tetragonal Nb₄CN₂ [I4̄m2, tetragonal] was studied in PBE, where its DOS within ~0.4 eV of EF equals 0.453 states/eV per atom.

Within PBEsol, monoclinic LuScPBi [P2₁/m, monoclinic] (superlattice, 2/2 stacking) is found to have a formation energy per atom of -1.12 eV per atom.

tetragonal LaGeSn [I4̄m2, tetragonal] was studied in r²SCAN, where its DOS within ~0.4 eV of EF equals 0.435 states/eV per atom.

monoclinic TaWGeSi₃ [Cm, monoclinic] was studied in PBE, where its DOS within ~0.4 eV of EF equals 0.241 states/eV per atom.

Within r2SCAN+D3(BJ), a sheet of SnSTe (two layers, parallel, Te over Te) (remark: doubtful) is found to have a workfunction of 5.74 eV.

Within MACE-MPA-0 (machine-learned potential), hexagonal YBiSc₂O₆ [P6̄m2, hexagonal] (superlattice, 2/2 stacking) is found to have a volume per atom of 14.4 Å^3/atom.

Within r²SCAN, tetragonal FeCo₂CSn [P4/mmm, tetragonal] is found to have a DOS within ~0.4 eV of EF of 0.480 states/eV per atom, a spin polarization near the Fermi level of -23.50 % and a largest single-site spin moment (m_max) of 1.967 Bohr magnetons.

orthorhombic WGeSi [Cmcm, orthorhombic] was studied in LDA, where its theoretical Eg equals 0.00 eV.